DFT results

## 4H-carborundum, Ni atom occupying a Si lattice site, 4H structure, defect on Si_h with net charge -2 and 2 unpaired electrons, carrier scattering not included, mean over crystal directions
HSE06 (partly with r2SCAN force constants) + T-matrix and Boltzmann transport results
remark: the same calculation in r2SCAN missed its lab check on dopants that give free carriers; the defect's scattering is probably a little low; leaves out scattering by the defect's spin or reorientation; rough, as it's largely extrapolated to long waves; from a small supercell, whose images affect the defect strongly
lattice thermal conductivity at 300 K (1e21 defects/cm³): 71.8 W/(m K)